zirconium tungsten molybdenum nitride (ZrWMo2N4) (P2/m), +3% strain along [010], no Poisson relaxation by LAK => density of electronic states g(E) within roughly 0.2 eV on either side of the Fermi level 0.459 states/eV per atom
ZrSSe (P6_3mc), using the MoSSe cell parameters by optB88-vdW => density of electronic states g(E) within roughly 0.2 eV on either side of the Fermi level 0.622 states/eV per atom
niobium tin sulfide (NbSnS4), isolated sheet, uniaxial strain ε_yy = +1.5%, y in-plane and ⊥ shortest lattice vector by LDA => density of electronic states g(E) within roughly 0.2 eV on either side of the Fermi level 0.439 states/eV per atom, strain-induced change in total energy 1.803 meV atom⁻¹, in-plane uniaxial stress (+ tensile, − compressive) 1.044 N/m
CaMnPb2 (I-4m2), +2% biaxial strain in the (001) plane by LDA => density of electronic states g(E) within roughly 0.2 eV on either side of the Fermi level 0.768 states/eV per atom, largest single-site spin moment (m_max) 4.215 μB
L12 VPt3, -0.5% isotropic strain within the (111) plane by WC => density of electronic states g(E) within roughly 0.2 eV on either side of the Fermi level 1.122 states/eV per atom, near-E_F spin polarization 72.45 %, largest single-site spin moment (m_max) 1.417 μB; vs expt.: unstrained VPt3 (phase not stated): ordered moment 1 μB (for V, 1.7 K, atomically ordered)
GaBNAs (P3m1) by r2SCAN => density of electronic states g(E) within roughly 0.2 eV on either side of the Fermi level 0.188 states/eV per atom
NdPt5 (P6/mmm), -1% uniaxial strain along [0001] by PBE => density of electronic states g(E) within roughly 0.2 eV on either side of the Fermi level 1.722 states/eV per atom, near-E_F spin polarization 58.12 %, largest single-site spin moment (m_max) 3.038 μB, strain-induced change in total energy 1.713 meV atom⁻¹, σ_uniaxial (tensile > 0) -2.754 GPa
titanium niobium nitride (Ti2NbN3) (P-3m1) by PBE => density of electronic states g(E) within roughly 0.2 eV on either side of the Fermi level 0.454 states/eV per atom
vanadium niobium carbide (V3NbC4) (Cmmm) by LDA => density of electronic states g(E) within roughly 0.2 eV on either side of the Fermi level 0.500 states/eV per atom
SnSiGe2 (R3m), -1% isotropic strain within the (10-10) plane by PBEsol => density of electronic states g(E) within roughly 0.2 eV on either side of the Fermi level 0.052 states/eV per atom, strain-induced change in total energy 2.193 meV atom⁻¹, average in-plane stress (σ_xx + σ_yy)/2 (tensile > 0) -1.366 GPa
Ta3Se2S4, isolated sheet by r2SCAN => density of electronic states g(E) within roughly 0.2 eV on either side of the Fermi level 0.748 states/eV per atom
ErRh3C (Pm-3m) by LDA (remark: doubtful) => density of electronic states g(E) within roughly 0.2 eV on either side of the Fermi level 2.007 states/eV per atom, near-E_F spin polarization -84.72 %